DFT results

| crystal | symmetry | case | method | result |
|---|---|---|---|---|
| (100) Ca2CuO3 surface | Immm | 8.1-Å-thick slab | DFT (r2SCAN) | work function 3.41 eV |
| (100) Na2AgAsS4 surface | I-4 | 7.0-Å-thick slab | hybrid DFT (HSE06) | calculated band gap 3.02 eV |